formula & symmetry & case & functional & remark & calculated band gap [eV] & experimental value \\
\hline
ordered Hf$_{0.6}$Ti$_{0.4}$N & I4/mmm, #139 & - & PBEsol & - & 0.00 & - \\
(010) MnIr$_{5}$ surface & Cmmm, #65 & d$_{slab}$ = 22.7 Å & HSE06 & - & 0.00 & - \\
SrMg2CrN4 & Pmn21 & - & HISS & - & 3.31 & - \\
(100) Au$_{3}$Cu surface & I4/mmm, #139 & d$_{slab}$ = 9.9 Å & r2SCAN+SOC & - & 0.00 & bulk Au3Cu (ordered L1_2, Pm-3m): band gap 0 eV (metallic, no gap) \\
NbAu$_{2}$ & P6/mmm, #191 & - & HSEsol+SOC & - & 0.00 & - \\
W4ReS9Te & Cm, No. 8 & - & HSE06+D3(BJ) & doubtful & 0.28 & - \\
(11-20) Mg$_{2}$Cd$_{2}$S$_{3}$Te surface & R3m, #160 & d$_{slab}$ = 4.2 Å & r2SCAN+rVV10 & - & 2.87 & - \\
LaPbSbO$_{6}$ & P312, #149 & - & HISS & - & 4.65 & - \\
Sc3Rh2In3 & P-62m & - & rMS-RPBEl & - & 0.00 & - \\
(100) BaMgBi$_{2}$ surface & P4/nmm, #129 & d$_{slab}$ = 4.7 Å & HISS+SOC & - & 0.35 & - \\
beta-MoB & Cmcm & (100) surface, 9.4 Å film & HSE06 & - & 0.00 & bulk MoB (β, Cmcm): band gap 0 eV (metallic, no gap) \\
HfCoSi & I4/mmm & (100) surface, 3.7 Å film & HSE06 & - & 0.00 & - \\